We ran optB86b-vdW on r2SCAN geometries on dissolved Pd in copper dialuminide [I4/mcm, tetragonal] (Δμ_i ≤ 0 and vacancy E_f ≥ 0 as the only bounds on the rich limits, no limits from other compounds) (remark: the same calculation in r2SCAN missed its lab check) and found that its Q (V_Al mechanism, equilibrium, Cu-rich, from the most stable site) is 2.13 eV and its activation energy for Al-vacancy-mediated diffusion at equilibrium under Al-rich conditions, referenced to the most stable site is 3.09 eV.

When dissolved Hf in Al3Sc [Pm-3m] (rich limits set by the pure elements or spontaneous vacancies, ignoring other compounds) is calculated with optB86b-vdW on r2SCAN geometries (remark: the same calculation in r2SCAN missed its lab check; this route is in doubt), the activation energy for Al-vacancy-mediated diffusion at equilibrium under Al-rich conditions, referenced to the most stable site is 5.20 eV and the Q (V_Al mechanism, equilibrium, Sc-rich, from the most stable site) is 2.00 eV.

We ran optB86b-vdW on r2SCAN geometries on dissolved Co in titanium trialuminide [I4/mmm, tetragonal] (Δμ_i ≤ 0 and vacancy E_f ≥ 0 as the only bounds on the rich limits, no limits from other compounds) (remark: the same calculation in r2SCAN missed its lab check; this route is in doubt) and found that its Q (V_Al mechanism, equilibrium, Ti-rich, from the most stable site) is 2.77 eV and its activation energy for Al-vacancy-mediated diffusion at equilibrium under Al-rich conditions, referenced to the most stable site is 4.47 eV.

We ran PBEsol on r2SCAN geometries on dissolved Pd in ruthenium aluminide [Pm-3m, cubic] (Δμ_i ≤ 0 and vacancy E_f ≥ 0 as the only bounds on the rich limits, no limits from other compounds) (remark: the same calculation in r2SCAN missed its lab check; this route is in doubt) and found that its Q (V_Al mechanism, equilibrium, Ru-rich, from the most stable site) is 7.46 eV and its activation energy for Al-vacancy-mediated diffusion at equilibrium under Al-rich conditions, referenced to the most stable site is 11.22 eV.